## Cd<sub>4</sub>Sr<sub>4</sub>SiGe<sub>3</sub> (I4mm), lattice fixed to that of Ca<sub>4</sub>Cd<sub>4</sub>SiGe<sub>3</sub>
r2SCAN meta-GGA results
lowest zone-center optical phonon frequency (negative if imaginary): 71.37 cm⁻¹

## BaMgW2O8 (I-4m2)
r2SCAN meta-GGA results
lowest zone-center optical phonon frequency (negative if imaginary): -170.1 cm⁻¹

## Ni<sub>4</sub>LaSc (F-43m)
DFT (PBEsol) results
lowest zone-center optical phonon frequency (negative if imaginary): 116.5 cm⁻¹
electron-phonon coupling strength λ: 0.209
electronic mean free path ℓ at 300 K: 6.627 nm

## GeGa<sub>2</sub>O<sub>4</sub> (Ama2), under biaxial strain of -1% in the (010) plane
DFT (PBEsol) results
lowest zone-center optical phonon frequency (negative if imaginary): 31.71 cm⁻¹
mean clamped-ion dielectric constant: 3.934
long-wavelength index of refraction (isotropic average): 1.983

## Sc4In3N7 (R3m), -4.5% uniaxial strain along [0001]
DFT (PBEsol) results
lowest zone-center optical phonon frequency (negative if imaginary): 73.84 cm⁻¹
mean clamped-ion dielectric constant: 9.776
long-wavelength index of refraction (isotropic average): 3.127

## Pt<sub>3</sub>Hf<sub>2</sub> (I4/mmm)
r2SCAN meta-GGA results
lowest zone-center optical phonon frequency (negative if imaginary): 72.89 cm⁻¹

## In<sub>2</sub>La<sub>4</sub>CaSrN<sub>2</sub> (I4/mmm), uniaxially strained by +1.2% along [110]
CHGNet 0.3.0 (machine-learned potential) results
lowest zone-center optical phonon frequency (negative if imaginary): -301.3 cm⁻¹

## Pb2Sn2Se2TeS (Cm), -0.8% uniaxial strain along [010]
r2SCAN meta-GGA results
remark: doubtful: the cells may differ in a second way, such as a distortion that only some of them made, so their differences needn't come from the stated change
lowest zone-center optical phonon frequency (negative if imaginary): 21.40 cm⁻¹

## ThCr2Si2-type Co<sub>2</sub>SrSi<sub>2</sub>, under biaxial strain of -1% in the (001) plane
MACE-MPA-0 (machine-learned potential) results
lowest zone-center optical phonon frequency (negative if imaginary): 144.2 cm⁻¹

## rubidium tellurite (P321), under biaxial strain of -1.5% in the (0001) plane
HISS results
lowest zone-center optical phonon frequency (negative if imaginary): 59.14 cm⁻¹

## SnTa<sub>5</sub> (Cmmm)
PET-OMAD-S (machine-learned potential) results
lowest zone-center optical phonon frequency (negative if imaginary): 64.94 cm⁻¹

## Cu<sub>3</sub>AsSe<sub>4</sub> (P-43m), pressurized to 0.5 GPa
PET-OMat-S (machine-learned potential) results
lowest zone-center optical phonon frequency (negative if imaginary): 51.50 cm⁻¹